DFT results

Calculations on Na2TlNbO4 (space group No. 121) with AM05 yield a hole mass (harmonic mean over directions) of 2.780 m_e.
With TASK, we obtain for Y4Se3STe2 (space group No. 5) (remark: doubtful) a hole mass (harmonic mean over directions) of 0.464 m_e.
Calculations on CuAlSTe (space group No. 24) with DFT (LDA) yield a hole mass (harmonic mean over directions) of 0.313 m_e.
With DFT-PBEsol, we obtain for CaTlO6Cl (space group No. 149) (remark: doubtful) a hole mass (harmonic mean over directions) of 4.800 m_e.
Calculations on CaLa2TiO6 (space group No. 12) with DFT-r2SCAN yield a hole mass (harmonic mean over directions) of 1.922 m_e.
With DFT (LDA), we obtain for CdGe2Cl6 (space group No. 12) a hole mass (harmonic mean over directions) of 1.415 m_e.
Calculations on Be4Se3O (space group No. 215) with DFT (LDA) yield a hole mass (harmonic mean over directions) of 0.471 m_e.
With DFT-PBEsol, we obtain for Li4HgN2 (space group No. 166) a hole mass (harmonic mean over directions) of 1.113 m_e, a shear modulus (Hill average) of 45.18 GPa, a Young's modulus (Hill average) of 110.8 GPa, an elastic constant C11 of 119.2 GPa and an elastic constant C12 of 23.53 GPa.